DFT results

1. non-crystalline InGaZnO4 formed by cooling at 270 kelvin per picosecond, Zn atom (with a share of the trapped electrons; neighbours O at 1.91, 2.00 and 2.36 Å; nearest metal Zn at 2.50 Å; 1.67 Å from the defect) at an O vacancy holding one H (charge -1; as H on metal; the missing O was bonded to 1 In, 1 Ga and 2 Zn; nearest metals Zn at 1.7 Å, Zn at 1.8 Å, Ga at 1.8 Å, In at 2.6 Å and Zn at 3.3 Å): LAK on r²SCAN geometries (remark: such values missed their lab check; a learned potential made the glass; it may ionize in a larger cell; metals trap two of the electrons, and in HSE06 such forms are almost never as stable as charge +1) ⁶⁷Zn NMR quadrupolar coupling parameter C_Q 33.3 MHz, η (EFG) 0.77
2. amorphous Ga-Zn-O with Ga:Zn = 1:2, Zn atom (bonded to 4 O at 1.91 to 2.05 Å), quenched, defect-free, sample ID 2: r²SCAN with semicore states (remark: such values missed their lab check; a learned potential made the glass) ⁶⁷Zn NMR quadrupolar coupling parameter C_Q -24.8 MHz
3. non-crystalline Al2O3 carrying 7.2 fluorine atoms per nm² of surface, F atom (bonded to Xe, and to Al of the surface) of intact adsorbed XeF2, surface coverage 0.90 nm⁻²: PBEsol ΔSCF on r²SCAN+rVV10 geometries (remark: its lab check passed, but had no case like this; one small patch, and a learned potential made the glass; the surface is metastable, as it has a lower form; at best metastable, as a reacted form is lower; less sure, as electrons probably drifted into a level that the hole pulls down) F 1s core-level binding energy (CLBE, from the surface's pre-adsorption vacuum level, aligned to one measured peak) 692.68 eV
4. HF-exposed a-HfO2 (initially 6.7 OH/nm²), HF uptake 6.7 nm⁻², in-plane supercell area: 1.20 nm2: r²SCAN+rVV10 (remark: a rebuilt layer, which a real surface needn't reach; one patch of a glass that a learned potential made) mean QTAIM (Bader) atomic charge in the starting surface, surface Hf subsequently bonded to 1 added F 2.71 e, ⟨q_Bader⟩ after modification, surface Hf coordinated by 1 added F 2.74 e, ⟨d(Hf–O)⟩ of the intact back bonds before modification for surface Hf bonded to 1 of the added F atoms 2.135 Å, mean Hf–O back-bond length after modification, intact back bonds of surface Hf bonded to 1 added F 2.139 Å
5. Os (space group P6_3/mmc), γ-line for a rigid shift of 1/3[-12-10] on the (10-11) plane: LDA on r²SCAN geometries (remark: not checked against measurements) unstable stacking fault energy γ_usf with relaxation only normal to the slip plane 2290 mJ/m²
6. gas-phase EI fragmentation AlH(OH) + e⁻ → [Al(OH)]⁺ + H + 2e⁻: r²SCAN-D4//ωB97X-D3(BJ) (remark: not checked against measurements) 0 K thermochemical threshold energy 10.42 eV
7. Ni–Mo pair (neutral atoms, isolated), lowest state found, impact parameter b = 0, vs. Ecm: scalar-relativistic CCSD(T) (remark: not checked against measurements) closest-approach distance at 10 eV 1.451 Å, closest-approach distance at 3000 eV 0.4242 Å
8. solution equilibrium Br^- + [Al(H2O)6]^3+ <=> [AlBr(H2O)5]^2+ + H2O with water as the solvent: PBE0-D3(BJ)/SMD//B3LYP-D4 with 12 explicit outer waters (remark: the same calculation in ωB97M-V/SMD missed its lab check; the method's mean absolute error on like measurements is 2.2 log units) log K for binding at 25 °C -6.9
9. tetragonal O3SrTi (space group I4/mcm), vacant Ti site (Va_Ti), charge -1, spin 1/2, about C1 symmetry, nucleus: O with 1 O at 1.32 Å, 1 Ti at 2.39 Å and 4 Sr at 2.74 to 2.84 Å, 1.32 Å from the atom with the most spin: DD-PBE0 on HSE06 geometries (remark: this charge is never the stable one; the state is in doubt; some of the distortion may be the host's own) Fermi contact hyperfine coupling a_iso of ¹⁷O -33.7 MHz, ¹⁷O dipolar hyperfine coupling T (A∥ = a_iso + 2T) -74.8 MHz, net spin within the atom's Voronoi cell 0.428 electrons
10. gaseous WF5(SMe2), name: (dimethyl sulfide)pentafluorotungsten: ωB97M-V//ωB97X-D3(BJ) (remark: not checked against measurements) adiabatic ionisation potential (AIP) 8.05 eV
11. hydroxylated ZrO2(-111) in the monoclinic phase, with 4.5 bridging OH/nm², tricarbonyl(trimethylenemethane)ruthenium adsorbed on a full inhibitor layer of trimethoxy(propyl)silane (bound by Si(nPr)(OMe)3 + H* → SiC5H13O2* + CH4O; 2.3 per nm²), less one molecule per cell,, lateral cell area 1.33 nm², under 10 Pa of gas: transition-state theory on HSE06-D3(BJ)//r²SCAN+rVV10 (remark: not checked against measurements; with estimated vibrations) log10(equilibrium coverage) of the molecularly adsorbed species at 250 °C, as a fraction of sites and with reactions neglected -1.9
12. pristine W(110), reaction EtOH → OEt* + H* (by O-H scission; EtOH = ethanol), 1.13 nm² periodic slab model: rev-vdW-DF2//r²SCAN+rVV10 (remark: r2SCAN+rVV10 missed its lab check on barriers) surface reaction barrier starting from the adsorbed state 0.32 eV, TS energy relative to separated reactants -0.65 eV
13. amorphous In-Ga-O with In:Ga = 3:1, In atom (bonded to 6 O; 2.89 Å from the defect) at interstitial H (charge +1; as a hydroxyl; nearest metals In at 2.5 Å, In at 2.6 Å, In at 2.8 Å, In at 2.9 Å and In at 2.9 Å): r²SCAN (remark: such values missed their lab check, which had only other elements; a learned potential made the glass; the sign means little, as η is near 1) QCC C_Q for In-115 -187 MHz, η (EFG) 0.96
14. amorphous SiO2 with 4.1 OH per nm², reaction O-H* + HfCl4 → O-HfCl3* + HCl at a full inhibitor layer of trimethoxy(propyl)silane (bound by Si(nPr)(OMe)3 + H* → SiC5H13O2* + CH4O; 2.8 per nm²), less one molecule per cell,, 1.45 nm² cell: r²SCAN+rVV10 (remark: not checked against measurements; one patch of a glass that a learned potential made; the slab has a lower form) ΔE, separated reactants → adsorbed products -1.12 eV
15. the Σ5 (310)[001] symmetric tilt grain boundary in fcc Rh: r²SCAN (remark: this method missed its lab check) grain boundary energy per unit area 1.458 J m⁻², V_exc per unit area 0.35 Å
16. Mo2N(001) slab (β phase, Mo/N termination) with Mo(PF3)6 adsorbed: rev-vdW-DF2 r_max(Mo–P), adsorbate-internal bonds 2.37 Å, r_max(F–P), adsorbate-internal bonds 1.60 Å